Mo(110) with one threefold-site O atom per two top-layer Mo atoms (2×1 periodicity), surface Mo atom (bonded to 2 O and 10 Mo, and to O of the adsorbate; 1.1 Å below the adsorbate-free surface's top heavy atom; one of 2 alike) beside intact adsorbed MoO2Cl2, areal coverage of 0.89 per square nanometer; r2SCAN on r2SCAN+rVV10 geometries (remark: partly dissociated, with a bond stretched by over 18%); ground-state partial charge on Mo from Bader analysis: 0.76 e; Bader charge of Mo with the core hole (hole charge included): 0.30 e; full span of initial-state Mo 3d5/2 XPS shifts within the set of like atoms (highest − lowest): 0.10 eV